{"compound": "Mg2Cd3S3Se2", "space_group": "R3m, rhombohedral", "system": "(11-20) surface plane, 8.3 Å thick film", "method": "HSE06", "surface formation energy [J/m^2]": 0.40}
{"compound": "CoAu5", "system": "(101) film, about 11 Å thick ({331} on the underlying cubic axes), with Zn for the outermost Au", "method": "HSE12", "calculated energy gap [eV]": 0.00}
{"compound": "K4CdBr6", "space_group": "R-3c, rhombohedral", "system": "neutral cadmium-site vacancy (VCd), supercell size: 44 atoms, reference: pure elements", "method": "PBEsol", "formation enthalpy [eV]": 4.68}
{"compound": "Ir2CoPt", "space_group": "P4mm, tetragonal", "system": "(110) surface plane, 5.7 Å thick film", "method": "PET-OMat-S (machine-learned potential)", "surface formation energy [J/m^2]": 2.56}